Computed values

DFT-PBEsol gives the (001) surface of Fe2CoPd (space group Cmcm) (8.1 Å film) an E$_{vac}$ − E$_{F}$ of 4.8 eV.
DFT (r2SCAN) predicts that Co$_{2}$Cu$_{2}$Ni(001) (space group Immm, orthorhombic) (6.2 Å slab) has an E$_{vac}$ − E$_{F}$ of 4.3 eV.
PBE+D3(BJ) gives the neutral Te$_{Sb}$ defect in a sheet of BiSbTe$_{3}$ (calculated in a cell of 20 atoms) an E$_{vac}$ − E$_{F}$ of 4.4 eV.
DFT-PBEsol predicts that CNNbTi(110) (space group P4/mmm, tetragonal) (4.3 Å slab) has an E$_{vac}$ − E$_{F}$ of 3.1 eV.
DFT-PBEsol gives CuAl2-type CrSb$_{2}$(101) (space group I4/mcm, tetragonal) (10.6 Å slab) an E$_{vac}$ − E$_{F}$ of 4.4 eV.
DFT-PBEsol gives the (100) surface of D022 TiAl3 (space group I4/mmm) (5.7 Å film) an E$_{vac}$ − E$_{F}$ of 4.4 eV.
DFT (r2SCAN) gives AgAl$_{4}$Co(11-20) (space group R-3m, rhombohedral) (8.3 Å slab) an E$_{vac}$ − E$_{F}$ of 4.5 eV.
PBE+D3(BJ) gives a sheet of 1T-TiSe2 (space group P-3m1) (2 layers) an E$_{vac}$ − E$_{F}$ of 5.3 eV.
rev-vdW-DF2 gives ordered Hf$_{0.8}$Zr$_{0.2}$N(010) (space group Immm, orthorhombic) (9.1 Å slab) an E$_{vac}$ − E$_{F}$ of 2.4 eV.
r2SCAN+D3(BJ) gives α-Ga(010) (15.3 Å slab) an E$_{vac}$ − E$_{F}$ of 4.8 eV. Experimentally, Ga (Cmce) has a work function of 4.2 eV (metallic).
DFT-PBEsol predicts that NiPdSi$_{2}$(010) (space group Pmn2$_{1}$, orthorhombic) (10.7 Å slab) has an E$_{vac}$ − E$_{F}$ of 4.8 eV.
DFT-PBE gives a (010) film of O$_{5}$Ta$_{2}$ (thickness ≈ 13 Å, S substituted for the outermost O) an E$_{vac}$ − E$_{F}$ of 4.3 eV.
DFT-PBE predicts that fluorite-type CoSi$_{2}$(111) (9.2 Å slab) has an E$_{vac}$ − E$_{F}$ of 5.1 eV. Experiment gives CoSi2 (Fm-3m) a work function of 4.4 eV.
DFT-PBEsol predicts that C$_{3}$Ga$_{3}$In(11-20) (space group P-6m2, hexagonal) (5.2 Å slab) has an E$_{vac}$ − E$_{F}$ of 4.4 eV.
DFT-PBEsol predicts that AlN$_{2}$W(11-20) (space group P3m1, trigonal) (8.9 Å slab) has an E$_{vac}$ − E$_{F}$ of 3.7 eV.
DFT-PBE gives AuCuSn(001) (space group I4/mmm, tetragonal) (13.0 Å slab) an E$_{vac}$ − E$_{F}$ of 4.5 eV.
WC gives GeSbZr(100) (space group P4/nmm, tetragonal) (9.5 Å slab) an E$_{vac}$ − E$_{F}$ of 4.1 eV.
DFT (r2SCAN) gives Ge$_{2}$Ru$_{2}$Th(100) (space group I4/mmm, tetragonal) (6.4 Å slab) an E$_{vac}$ − E$_{F}$ of 4.1 eV.
DFT-PBEsol gives In$_{2}$Sr(10-10) (space group P6$_{3}$/mmc, hexagonal) (8.7 Å slab) an E$_{vac}$ − E$_{F}$ of 4.3 eV.
PBE+D3(BJ) predicts that the Pb$_{Sb}$ defect in a sheet of InSbTe$_{3}$ (x_Pb = 25%) (remark: doubtful) has an E$_{vac}$ − E$_{F}$ of 5.0 eV.
DFT-PBE predicts that IrPdSi$_{2}$(100) (space group Pmn2$_{1}$, orthorhombic) (3.5 Å slab) has an E$_{vac}$ − E$_{F}$ of 4.6 eV.
DFT (r2SCAN) predicts that the (110) surface of NbP (space group I41md) (7.0 Å film) has an E$_{vac}$ − E$_{F}$ of 3.9 eV.
DFT-PBEsol gives Ir$_{3}$Rh(010) (space group C2/m, monoclinic) (6.8 Å slab) an E$_{vac}$ − E$_{F}$ of 4.8 eV.
DFT-PBE predicts that the (010) surface of TiMo (space group Cmmm) (9.3 Å film) has an E$_{vac}$ − E$_{F}$ of 4.6 eV.
PBE+D3(BJ) predicts that a sheet of S$_{2}$Ti (space group P-3m1, trigonal) (5 ML) has an E$_{vac}$ − E$_{F}$ of 5.8 eV.
DFT-PBE predicts that CaF2-type NiSi$_{2}$(110) (13.5 Å slab) has an E$_{vac}$ − E$_{F}$ of 4.7 eV. As measured, NiSi2 (Fm-3m) has a work function of 5.03 eV.
vdW-DF-C09 gives the (100) surface of Ni2Cu5 (space group C2/m) (8.2 Å film) an E$_{vac}$ − E$_{F}$ of 4.6 eV.
MS2 gives a (110) film of TaTe$_{4}$ (thickness ≈ 9 Å, Se substituted for the outermost Te) an E$_{vac}$ − E$_{F}$ of 4.2 eV.
DFT-PBE predicts that Al$_{6}$Cu$_{2}$Ru(10-10) (space group P-3m1, trigonal) (3.5 Å slab) has an E$_{vac}$ − E$_{F}$ of 4.1 eV.
DFT-PBEsol gives LaY$_{2}$(11-20) (space group P-6m2, hexagonal) (3.6 Å slab) an E$_{vac}$ − E$_{F}$ of 2.9 eV.
DFT-PBEsol predicts that GeRh(001) (space group Pnma, orthorhombic) (16.1 Å slab) has an E$_{vac}$ − E$_{F}$ of 4.6 eV.
DFT-PBEsol predicts that the (10-10) surface of CaMg2 (space group P63/mmc) (5.4 Å film) has an E$_{vac}$ − E$_{F}$ of 3.0 eV.